First-principles data

Crystal; System; Functional; Remark; Result
loss of SiCl2 from adsorbed cyclo[CH(SiCl2)CHCHCHCH] to give Cp(ads) and SiCl2(ads) on C49-TiSi2(021) terminated by silicon (cell setting a < c < b); -; rev-vdW-DF2; not checked against measurements; energy change of the surface reaction, each species adsorbed on its own 0.05 eV
reaction CH3C(CH3)O* + O* → CH3C(CH2)O* + OH* on the Mo(110) surface; -; rev-vdW-DF2; not checked against measurements; energy change of the surface reaction, each species adsorbed on its own 0.45 eV
organosilicate glass (SiCOH) with two methyl groups to three Si (modelled as Si27C18O45H54); reaction Si-O + HCl → Si-Cl + H-O of one molecule with one Si-O bond, at one 1.62 Å bond picked as typical, with the attacked Si bonded to 4 O, and the leaving O to 2 Si at an angle of 139° to the bond; r2SCAN+rVV10; "this method missed its lab check on reaction energies; the glass is a bond-switching model"; reaction energy relative to the gas-phase molecule and the pristine glass (negative = exothermic) 0.29 eV
reaction TiCl4* + Al* → TiCl3* + AlCl* on Al-terminated γ-TiAl(110); -; optB88-vdW//rev-vdW-DF2; this method puts whole depositions too far uphill; energy change of the surface reaction, each species adsorbed on its own -0.36 eV
amorphous-state AlOF; ligand transfer F* + Hacac → acac* + HF, which hands acac to a top Al atom (originally bonded to 4 F and 2 O), in-plane supercell area: 1.39 nm2; RPBE//r2SCAN+rVV10; "not checked against measurements; one site of one small amorphous model; other bonds change too; the starting site has a lower form"; energy of the adsorbed product state with respect to the separated reactants 2.00 eV
MgO(100) at zero adsorbate coverage; etch step HBr(g) → Br (on 1 Mg) + H (on 1 O) (HBr splitting its H-Br bond, starting over Mg and O), in-plane supercell area: 1.41 nm2; RPBE//r2SCAN+rVV10; not checked against measurements; E(product) − E(separated reactants) -0.92 eV
reaction (MeCp)* + O* → cyclo[C(CH2)CHCHCHCH]* + OH* on Ir(211); -; r2SCAN+rVV10//rev-vdW-DF2; not checked against measurements; energy change of the surface reaction, each species adsorbed on its own -0.33 eV
surface reaction TiBr4(ads) + AlH3(ads) → AlH3Br(ads) + TiBr3(ads) on Al-terminated Al3Ti(110); -; optB88-vdW//rev-vdW-DF2; "this method puts whole depositions too far uphill; the program warned about an electronic state"; energy change of the surface reaction, each species adsorbed on its own 0.13 eV
the reaction cyclo[C(C(C)(CH2))CCC(CH3)(O)CHCH]* + O* → cyclo[C(C(C)(CH))CCC(CH3)(O)CHCH]* + OH* on Ru(10-11); -; r2SCAN+rVV10//rev-vdW-DF2; not checked against measurements; energy change of the surface reaction, each species adsorbed on its own 0.59 eV
the reaction SiHN(C(CH3)(NCH3))(CH3)* → Me-amd* + SiH* on Ni-terminated δ-Ni2Si(100) (axes b < a < c); Me-amd: N,N'-dimethylacetamidinate; optB88-vdW//rev-vdW-DF2; not checked against measurements; energy change of the surface reaction, each species adsorbed on its own 0.18 eV
clean Si(001)-2x1 with its in-plane lattice constant changed by −3.0%; reaction 2 Bi (top layer) → Bi2(g) + a dimer vacancy (desorption of a group V dimer) at the two atoms of one dimer (bare Bi and bare Bi), 2.22 nm² simulation cell; r2SCAN+rVV10; not checked against measurements; reaction energy including product desorption 4.61 eV
Al(C2H5)3F(ads) → Al(C2H5)2F(ads) + C2H5(ads) on mixed-terminated (Al/Ir) IrAl(110); -; optB88-vdW//rev-vdW-DF2; "this method puts whole depositions too far uphill; a bond is so stretched that an adsorbate may be little more than its pieces"; energy change of the surface reaction, each species adsorbed on its own -0.82 eV